DFT results

## Ga dangling bond with two As and one O back-bond near the Al2O3/Ga-terminated GaAs(001) interface, 0.8 Å into the GaAs from interface 1, the upper cation-terminated (001) face of GaAs against Al2O3, total charge 0, reaction: among the atoms of Ga-H + HF, a step that breaks Ga-H, Al-O, Al-O, O-Al and F-H and forms Ga-O, O-Al, O-Al, Al-F, Al-F, Al-O, Al-O and H-H
r²SCAN results
remark: one path at one site in one model; a more direct path may be much lower; not checked against measurements
TS energy vs. isolated neutral passivated site + HF(g): 0.79 eV

## loss of one Cl atom from adsorbed RuCl4 to the Ru(0001) surface, leaving RuCl3* and Cl*, at a chlorine precoverage of 5.9 atoms per nm², A = 1.02 nm²
harmonic transition-state theory on optB88-vdW//rev-vdW-DF2 results
remark: the same calculation in rev-vdW-DF2 missed its lab check on clean surfaces' barriers; an adsorbed state may be short-lived; the barrier may be too high, as the path starts above the reactants' lowest state; only an estimate, as no saddle converged; may be too fast, as any rise to the separated fragments isn't counted
log10 k_f(200 °C) in s⁻¹: 6.7
log10 k_f(300 °C) in s⁻¹: 7.7
log10 k_f(400 °C) in s⁻¹: 8.5

## H3PO4-promoted aqueous-phase hydrolysis of the Ge-Si linkage in the Ge(SiH3)2(OH)-SiH3 cluster representing SiGe, extra explicit H2O: 3, etchant: 1 mol/L, pathway: direct, no adduct
r2SCAN-D4/SMD//B3LYP-D4 results
remark: this method missed its lab check; ωB97M-V's barriers for Ge and SiGe are far above those from measured etch rates
ΔG‡(25 °C, largest rise from reactants or any earlier minimum): 160.1 kJ/mol
lg(k/s⁻¹) per bond from Eyring theory at 25 °C and c(etchant) = 1 mol/L: -15.3

## alpha-Al2O3, C_O–F_O, charge +1, spin 1, about C1 symmetry, nucleus: Al with 5 O at 1.82 to 2.09 Å and 1 C at 2.10 Å, 2.1 Å from the atom with the most spin
HSE results
remark: the ground state is unsure
Voronoi spin population of the atom: 0.053 electrons
s-projected spin magnetization within the atom's PAW sphere: 0.007 electrons
integrated p spin density inside the atomic PAW sphere: 0.017 electrons
N_d↑ − N_d↓ in the atom's PAW sphere: 0.012 electrons

## amorphous InGaZnO_x (In/Ga/Zn molar ratio 3/2/1), H atom (neighbours In at 1.85 Å (which has 5 O), In at 1.87 Å (4 O); nearest O at 2.34 and 2.46 Å) at interstitial H (charge -1; as H on metal; nearest metals In at 1.8 Å, In at 1.9 Å, In at 2.7 Å, In at 3.0 Å and Zn at 3.2 Å)
LAK on r2SCAN geometries results
remark: such values missed their lab check, which had only other elements; a learned potential made the glass; usually not the lowest form at this charge
quadrupolar coupling C_Q(²H): 0.067 MHz
EFG asymmetry parameter η: 0.34

## hydroxylated monoclinic ZrO2(001), with 7.5 bridging OH per nm², surface Zr atom (bonded to 6 O, and to O of the adsorbate; 1.1 Å below the adsorbate-free surface's top heavy atom) beside the adsorbed product of the step O-Hf(C5H5)(NMe2)2* + H2O → O-Hf(C5H5)(NMe2)(OH)* + HNMe2 (earlier: HfCp(NMe2)3 binds at O-H and loses NMe2 as HNMe2), coverage 0.93 per nm²
r2SCAN ΔSCF on r2SCAN+rVV10 geometries results
remark: its lab check passed, but had no case like this; the product may have lower forms; less sure for a transition metal in a compound
initial-state contribution to the substrate-referenced zirconium 3d5/2 binding-energy shift: -0.32 eV

## 2H-WS2 (P63/mmc) with a substitutional Te_S density of 7.7×10²⁰ cm⁻³ (2.08% of the S sublattice), layered crystal in bulk form, neutral dopant superlattice, r2SCAN+rVV10 cell parameters of the undoped host, SOC excluded
r2SCAN on r2SCAN+rVV10 geometries results
remark: the same calculation in HSE06 missed its lab check
calculated doped-minus-undoped band gap difference using the host-like band edges: -0.034 eV

## *BHF → *BH + *F over Pt(111)
rev-vdW-DF2 results
remark: not checked against measurements
surface reaction energy ΔE, each adsorbate in its own cell: 1.01 eV

## 4H-SiC, N_C–N_i, ground-state configuration in each charge state
HSE results
remark: not checked against measurements
E_f(strained) − E_f(unstrained) for q = +1 at E_F = E_VBM, hydrostatic ΔV/V_0 = -1.5%: 180 meV
E_f(strained) − E_f(unstrained) for q = +1 at E_F = E_VBM, hydrostatic ΔV/V_0 = +1.5%: -172 meV
formation energy at -2% (001) biaxial strain relative to the unstrained crystal, charge state +1, Fermi level at the valence band maximum: 558 meV
formation energy at +2% (001) biaxial strain relative to the unstrained crystal, charge state +1, Fermi level at the valence band maximum: -417 meV
formation enthalpy change of the defect in charge state +1 with uniaxial loading along [100] to -1% strain, preferred orientation, Fermi energy at the valence-band edge: 55 meV
formation enthalpy change of the defect in charge state +1 with uniaxial loading along [100] to +1% strain, preferred orientation, Fermi energy at the valence-band edge: -122 meV

## amorphous InGaZnO_x (In/Ga/Zn molar ratio 2/1/3), In atom (bonded to 5 O; to 6 O without the defect; 2.56 Å from the defect) at an O vacancy holding two H (charge +2; as one H on metal and a hydroxyl; the missing O was bonded to 3 In and 1 Zn; nearest metals In at 2.1 Å, In at 2.1 Å, Zn at 2.5 Å, In at 2.6 Å and Zn at 3.2 Å)
HSE06 on r2SCAN geometries results
remark: such values missed their lab check, which had only other elements; a learned potential made the glass
QCC C_Q for In-115: -288 MHz

## hydroxylated wurtzite ZnO(0001), with 5.6 bridging OH per nm², surface Zn atom (bonded to 4 O, and to F of the adsorbate; 1.1 Å below the adsorbate-free surface's top heavy atom) beside intact adsorbed ClF3, coverage 0.92 per nm²
r2SCAN+rVV10 results
remark: the slab has an unscreened polarization field; partly dissociated, with a bond stretched by over 18%; at best metastable, as a reacted form is lower; a bond of the surface opens
shortest Zn-O bond distance: 2.00 Å
length of the longest zinc–oxygen bond: 2.19 Å
substrate–adsorbate bond distance d(Zn–F): 2.05 Å

## W5Si3 (space group I4/mcm), W5Si3-type, (110)[1-11] shear, other stress components relaxed
r²SCAN results
lowest Christoffel eigenvalue ρv² over all propagation directions at 21% shear strain: 25.5 GPa

## Mo (space group Im-3m), cleavage through a sheet of Sn on Mo sites in the (100) plane, 2.52 Sn per nm² or 1 per 4 primitive cells of the plane, neutral cell, cut between atomic planes 1.58 Å apart, with Sn on the relaxed surface after cleaving
r²SCAN results
remark: r2SCAN probably overstates the clean faces' magnetism
electron work function (of the face with Sn): 3.82 eV

## quartz (SiO2) (space group P3221), P_Si–H_i, total spin moment of 1 μB in the +1 charge state and 0 μB in the 0 charge state, with a metastable structure in the 0 charge state
r²SCAN results
remark: it has rearranged away from the named sites; one charge is never the lowest (negative U); one vibration describes it poorly; such values missed their lab check
Huang–Rhys S of the final charge state +1 after a vertical transition at the geometry of charge state 0: 21
energy of the effective phonon mode at charge +1, 1D configuration coordinate for the +1/0 transition: 74 meV
Huang–Rhys S of the final charge state 0 after a vertical transition at the geometry of charge state +1: 24
energy of the effective phonon mode at charge 0, 1D configuration coordinate for the +1/0 transition: 78 meV
emission FWHM at 0 K for electron capture in charge state +1: 0.63 eV

## AlN(10-10) surface with every top-layer Al capped by one NH2 and every top-layer N capped by one H, reaction N-AlMe(OiPr)* + NH3 + NH3 → N-Al(NH2)(OiPr)* + CH4 + NH3 (co-reactant's ligand exchange; following N-H* + AlMe2(OiPr) → N-AlMe(OiPr)* + CH4; the grafted Al is bonded to one N and one NH2 of the surface), surface supercell of 0.93 nm²
HSE06-D3(BJ)//r2SCAN+rVV10 results
remark: r2SCAN+rVV10 missed its lab check on barriers; a higher saddle may lie on the way; the saddle covers only a later part of the step; the saddle covers only part of the step
activation energy of the reverse reaction starting from the adsorbed products: 2.47 eV

## amorphous In-Ga oxide (In:Ga = 2:1), O atom (bonded to 2 In and 2 Ga; 3.43 Å from the defect) at interstitial H (charge +1; as a hydroxyl; nearest metals Ga at 2.6 Å, In at 2.7 Å, In at 2.8 Å, In at 2.8 Å and Ga at 3.1 Å)
LAK on r2SCAN geometries results
remark: such values missed their lab check; a learned potential made the glass; the sign means little, as η is near 1
¹⁷O NMR quadrupolar coupling parameter C_Q: 1.46 MHz

## Pb-doped 3C-SiC (F-43m, 7.6×10²⁰ cm⁻³, 1.56% of C sites substituted), without spin-orbit coupling, periodic arrangement of neutral dopant atoms, undoped bulk r2SCAN cell dimensions
r²SCAN results
remark: not checked against measurements
calculated mean energy of the second-lowest impurity band in the gap above the valence band edge: 1.15 eV
calculated bottom of impurity band 2 in the band gap, counted from lowest, above the valence-band edge: 0.98 eV
calculated upper edge of the second-lowest dopant-induced band in the band gap above the valence-band maximum: 1.33 eV
filling of the second-lowest impurity band in the gap: 100 %
Pb weight of the second-lowest in-gap impurity band: 31 %
percentage of the second-lowest in-gap impurity band on the neighbors of Pb: 20 %

## product adduct in the gas-phase ligand-exchange reaction of NbF5 with SiCl(CH3)3 to give NbClF4 and SiF(CH3)3, spin-zero state
ωB97X-D3(BJ) results
entropy relative to the separated reactants at 298 K and 1 bar: -149.6 J/(mol K)
Hirshfeld group charge Q of the atoms originating from the first reactant: -0.09 e

## Be-doped 4H-SiC (P6₃mc, 1.56% of Si sites substituted, 7.6×10²⁰ cm⁻³), neutral dopant in a periodic supercell, hexagonal site with 4 C neighbors, undoped r2SCAN lattice parameters, 3m site symmetry, without SOC
HSE06 on r2SCAN geometries results
remark: not checked against measurements
calculated intrinsic band gap of the host material: 3.136 eV

## reaction MoCp2* → Mo(Cp)* + (Cp)* on Si-terminated Mo3Si(110)
harmonic transition-state theory on RPBE//rev-vdW-DF2 results
remark: an adsorbate's ring lies on the surface, and has nearly left its metal
log10 k_f(200 °C) in s⁻¹: 13.0
log10 k_f(300 °C) in s⁻¹: 13.1
log10 k_f(400 °C) in s⁻¹: 13.1

## ZrO2 (polar orthorhombic, No. 29) doped with Sc on 6.25% of cation sites and H on 3.12% of anion sites, unstressed, one Zr30Sc2O62H2 special quasi-random structure, single-domain, long axis labelled 1, positive 3 along the polarization relative to the fluorite parent phase
LDA results
remark: not checked against measurements
d33: -3.1 pm/V
d31: -0.5 pm/V
d32: -2.9 pm/V
d15: -1.9 pm/V
d24: 8.4 pm/V
piezoelectric strain coefficient d33,f of a laterally clamped film, along c: -4.32 pm/V

## hydroxylated MgO(111) surface (13.1 bridging OH per nm²) after adsorption of 2.2 HCl per nm², removal of one surface atom as MgCl2(g), cell area 0.92 nm²
HSE06//r2SCAN+rVV10 results
remark: not checked against measurements; an upper bound
E_removal (easiest site found, any ligands from the surface): 4.44 eV

## hydroxylated rutile SnO2(110), with 4.7 terminal OH and 4.7 bridging OH per nm², O atom (in CHO2; bonded to C; accepting an H bond from O) of the adsorbed product of the step OH* + HCOOH → O2CH* + H2O, coverage 0.78 per nm²
r2SCAN ΔSCF on r2SCAN+rVV10 geometries results
remark: not checked against measurements; the product may have lower forms
O 1s binding energy minus that of O bonded to C in gaseous HCOOH: -1.58 eV
initial-state contribution to the O 1s core-level shift relative to O bonded to C in gas-phase HCOOH: 0.22 eV
final-state contribution to the O 1s core-level shift relative to O bonded to C in gas-phase HCOOH: -1.80 eV

## ordered Hf0.5Zr0.5O2 (space group Cmmm), Rh_Zr center
DD-RSH-CAM results
emission FWHM at room temperature for electron capture in charge state 0: 0.69 eV

## AuAl2 (space group Fm-3m), Ar_i center, another low-energy configuration, substitutional Ar on the Al sublattice with the ejected Al left off-lattice, Ar with 4 Au and 7 Al neighbors and 0.39 Å from the closest Al site of the perfect crystal
r²SCAN results
shortest argon-gold distance: 2.61 Å
shortest argon-aluminum distance: 2.95 Å

## Ag on 1L 1T-HfS2 (one adsorbed atom)
transition-state theory on r2SCAN+rVV10 results
remark: this method missed its lab check on barriers; may depend on the cell and k-mesh; only a scale, as the barrier is under 3 kT
single-path hopping rate in the most favourable direction at 400 °C: 9.1e+10 s⁻¹

## IrSi (space group Pnma), Au on Ir's site
r²SCAN results
remark: not checked against measurements
Au impurity formation energy, referenced to bulk Au and bulk Ir: 1.13 eV

## Si dangling bond back-bonded to three C atoms near the interface of SiO2 on the polar (0001) and (000-1) faces of 4H-SiC, 0.8 Å into the 4H-SiC from interface 1, the Si face, (0001), of 4H-SiC against SiO2, total charge -1, reaction: Si-H → bare Si + H in a nearby bond
HSE results
remark: one path at one site in one model; the climb out of an intermediate well exceeds this barrier; more than one step, with one saddle converged; this method missed its lab check
barrier height for the reverse reaction: 0.14 eV

## SiH2F2* dissociation to SiH2F* and F* on NiSi(010) with mixed Ni/Si termination (indexed with b < a < c)
r2SCAN+rVV10//rev-vdW-DF2 results
remark: the same calculation in rev-vdW-DF2 missed its lab check
transition-state energy relative to the adsorbed reactant: 0.77 eV
apparent activation energy relative to the gas-phase reactant: -0.29 eV

## an O vacancy with 2 N in place of 2 O beside it near the interface of amorphous HfO2 on amorphous InGa3Zn2O8, 0.7 Å into the amorphous InGa3Zn2O8 from interface 1
HSE results
remark: one site in one model; the glass itself may hold the carrier; involves a charge at which two N have bonded as N2 or its anion; the defect moves or rebonds away from this site; includes a wider rearrangement of the stack; this method missed its lab check
+5/0 CTL referenced to the VBM of amorphous InGa3Zn2O8: 2.59 eV

## an adatom of Ni on free-standing monolayer SnS (puckered)
dielectric-dependent range-separated hybrid r2SCAN results
remark: the same atoms are lower as another defect; a charge is only barely stable; such values missed their lab check
E(0/−1) - E_VBM: 2.40 eV
E_CBM - E(0/−1): 0.68 eV
(0/-1) charge transition level relative to the vacuum level: -3.27 eV

## H interstitial in amorphous Ga-Zn-O (Ga:Zn = 1:5), 150-atom cell, configuration 7, Fermi energy at the conduction band edge, ½H2 reference
HSE results
remark: a learned potential made the glass; the activation energy is too high, to judge by measurements
formation plus migration energy for long-range diffusion, from the lowest-energy site, charge state +1: 0.36 eV